DFT results

## monoclinic O8Si3Ti in No. 10
PET-OMAD-S (machine-learned potential) results
Voigt–Reuss–Hill shear modulus: 176.6 GPa
E_Hill: 433.8 GPa
polycrystalline Poisson's ratio ν (Hill average): 0.228
longitudinal sound velocity vl (polycrystalline): 10.86 km/s
polycrystalline shear wave velocity: 6.442 km/s
θD^el: 1042 K

## trigonal C5SiTi4W2 in No. 156
PET-OMat-S (machine-learned potential) results
remark: doubtful: the cell is unstable against strain in DFT
Voigt–Reuss–Hill shear modulus: 66.12 GPa
E_Hill: 180.5 GPa
elastic stiffness constant C11: 389.1 GPa
elastic stiffness constant C12: 121.5 GPa
elastic stiffness constant C13: 122.1 GPa
elastic stiffness constant C33: 508.9 GPa

## rhombohedral AsO3Sc in No. 160
PET-MAD-S 1.6 (machine-learned potential) results
Voigt–Reuss–Hill shear modulus: 33.48 GPa
E_Hill: 89.60 GPa
elastic stiffness constant C11: 186.3 GPa
elastic stiffness constant C12: 105.8 GPa
elastic stiffness constant C13: 54.40 GPa
elastic stiffness constant C33: 99.13 GPa

## monoclinic HgMg2Te3 in No. 9
PET-OMAD-S (machine-learned potential) results
Voigt–Reuss–Hill shear modulus: 8.56 GPa
E_Hill: 23.87 GPa
polycrystalline Poisson's ratio ν (Hill average): 0.395
longitudinal sound velocity vl (polycrystalline): 3.084 km/s
polycrystalline shear wave velocity: 1.285 km/s
θD^el: 133.9 K

## NaAgPtF6 in P312
PET-MAD-S 1.6+D3(BJ) (machine-learned potential) results
Voigt–Reuss–Hill shear modulus: 10.22 GPa
E_Hill: 27.84 GPa
elastic stiffness constant C11: 61.70 GPa
elastic stiffness constant C12: 42.48 GPa
elastic stiffness constant C13: 20.58 GPa
elastic stiffness constant C33: 36.37 GPa

## orthorhombic As2GeMg in No. 33
PET-OMat-S (machine-learned potential) results
Voigt–Reuss–Hill shear modulus: 25.25 GPa
E_Hill: 64.94 GPa
Γ-point frequency of the computational cell's topmost phonon branch: 281.8 cm⁻¹
polycrystalline Poisson's ratio ν (Hill average): 0.286
longitudinal sound velocity vl (polycrystalline): 4.593 km/s
polycrystalline shear wave velocity: 2.514 km/s

## orthorhombic HgMgS2 in No. 31
PET-OMAD-S (machine-learned potential) results
Voigt–Reuss–Hill shear modulus: 16.02 GPa
E_Hill: 43.92 GPa
Γ-point frequency of the computational cell's topmost phonon branch: 345.6 cm⁻¹
polycrystalline Poisson's ratio ν (Hill average): 0.371
longitudinal sound velocity vl (polycrystalline): 3.933 km/s
polycrystalline shear wave velocity: 1.783 km/s

## monoclinic AlAs4GaIn4P2 in No. 8
PBEsol results
Voigt–Reuss–Hill shear modulus: 32.37 GPa
E_Hill: 82.98 GPa
Γ-point frequency of the computational cell's topmost phonon branch: 349.0 cm⁻¹
ΔE_mix vs. P3m1 In2AlPAs2 and P3m1 In2GaPAs2: 0.808 meV atom⁻¹
polycrystalline Poisson's ratio ν (Hill average): 0.282
empirically estimated Vickers hardness: 4.888 GPa